DFT results

Calculations on the transfer of one hydrogen atom from adsorbed MoO(NH2)Cl4 to the Mo/N-terminated β-Mo2N(001) surface to leave adsorbed MoO(NH)Cl4 with RPBE//rev-vdW-DF2 yield an activation barrier from the adsorbed reactant of 1.31 eV. With optB88-vdW//rev-vdW-DF2, we obtain for SiCl3CH3* → CH3* + SiCl3* over Ni-terminated δ-Ni2Si (100) (b < a < c) (remark: the same calculation in rev-vdW-DF2 missed its lab check) an activation barrier from the adsorbed reactant of 0.86 eV and an energy of the transition state relative to the gas-phase reactant of -0.23 eV. With RPBE//rev-vdW-DF2, we obtain for surface decomposition of BBB* to B2* + B* on the Si termination of CoSi2(111) (remark: a pose that displaces a surface atom is lower; the saddle has no imaginary mode on a rigid slab; the surface itself rearranges; a lower path, on which other bonds change too, may exist) an activation barrier from the adsorbed reactant of 0.85 eV. Calculations on the reaction Ru(CH3C(O)CHC(CH2)O)(acac)* → Ru(acac)* + CH3C(O)CHC(CH2)O* on Ru(10-15) (acac: acetylacetonate) with RPBE//rev-vdW-DF2 yield an activation barrier from the adsorbed reactant of 1.22 eV. With r²SCAN+rVV10//rev-vdW-DF2, we obtain for the reaction AlClI2* → AlClI* + I* on Al/Co-terminated CoAl(110) (remark: the same calculation in rev-vdW-DF2 missed its lab check; an adsorbate has partly split; the slab's lower magnetic state isn't used) an activation barrier from the adsorbed reactant of 0.21 eV. Calculations on the elementary step CHCHC* + * → CHC* + CH* on Si-terminated Mo3Si(110) with r²SCAN+rVV10//rev-vdW-DF2 (remark: the same calculation in rev-vdW-DF2 missed its lab check) yield an activation barrier from the adsorbed reactant of 1.84 eV. Calculations on the reaction Al(CH3CH(CH2)CH3)Br* → Al(CH3CH(CH2)CH3)* + Br* on Al-terminated Al3Ta(110) with rev-vdW-DF2 (remark: this method missed its lab check) yield an activation barrier from the adsorbed reactant of 0.39 eV. Calculations on the surface reaction HCOOH_ads → HCO_ads + OH_ads over Cu(111) with optB88-vdW//rev-vdW-DF2 (remark: the same calculation in rev-vdW-DF2 missed its lab check) yield an activation barrier from the adsorbed reactant of 1.27 eV and an energy of the transition state relative to the gas-phase reactant of 0.80 eV. With RPBE//rev-vdW-DF2, we obtain for the surface reaction Al(CH3)ClF* → Al(CH3)Cl* + F* on the Al-terminated γ-TiAl(110) surface an activation barrier from the adsorbed reactant of 0.54 eV and an energy of the transition state relative to the gas-phase reactant of -0.58 eV. With optB88-vdW//rev-vdW-DF2, we obtain for the elementary step cyclo[CH(CH2CH3)CH2CH2CH2CH2]* → cyclo[C(CH2CH3)CH2CH2CH2CH2]* + H* on the Co(0001) surface (remark: the same calculation in rev-vdW-DF2 missed its lab check) an activation barrier from the adsorbed reactant of 1.23 eV and an energy of the transition state relative to the gas-phase reactant of 0.38 eV. Calculations on the reaction HCl* → Cl* + H* on Si-terminated hexagonal MoSi2(10-11) with optB88-vdW//rev-vdW-DF2 (remark: the same calculation in rev-vdW-DF2 missed its lab check) yield an activation barrier from the adsorbed reactant of 0.25 eV and an energy of the transition state relative to the gas-phase reactant of -0.04 eV. Calculations on the reaction MoF6* → MoF5* + F* on Mo(110) precovered with 5.3 H per nm² (1.12 nm² cell) with r²SCAN+rVV10//rev-vdW-DF2 (remark: the same calculation in rev-vdW-DF2 missed its lab check on clean surfaces' barriers; DFT didn't follow the whole path; the saddle is mainly another motion than the bond's breaking; further bonds break past the saddle) yield an activation barrier from the adsorbed reactant of 0.41 eV. Calculations on Ru(CH3CH(CH2)CH3)F4(ad) → Ru(CH3C(CH2)CH3)F4(ad) + H(ad) (RuAl(100) slab, Al termination) with r²SCAN+rVV10//rev-vdW-DF2 (remark: the same calculation in rev-vdW-DF2 missed its lab check) yield an activation barrier from the adsorbed reactant of 2.16 eV. With r²SCAN+rVV10//rev-vdW-DF2, we obtain for the reaction AlH(CH3)2Cl* → AlH(CH3)2* + Cl* on Al/Ir-terminated IrAl(110) (remark: the same calculation in rev-vdW-DF2 missed its lab check; a bond is so stretched that an adsorbate may be little more than its pieces; the top lies below the separated reactants or products) an activation barrier from the adsorbed reactant of 0.29 eV. With rev-vdW-DF2, we obtain for *PF2O → *PFO + *F over Rh(211) (remark: this method missed its lab check) an activation barrier from the adsorbed reactant of 0.83 eV. With RPBE//rev-vdW-DF2, we obtain for the reaction Ta(NH2)F2* → Ta(NH)F2* + H* on N-terminated ε-TaN(10-11) an activation barrier from the adsorbed reactant of 1.22 eV.